At the r2SCAN level, the tetragonal NbPd3Zn2 (001) surface (P4/mmm) (terminated by a half layer of Pd over Zn, Pd and Nb) shows an outer atoms move out from slab middle (Pd) of -0.30 Å.